Simulation summary

When adsorbed CH₃NH on Rh(111) is calculated with rev-vdW-DF2 (remark: this method missed its lab check), the formation energy referenced to gas-phase CH₄, NH₃ and H₂ is 0.33 eV.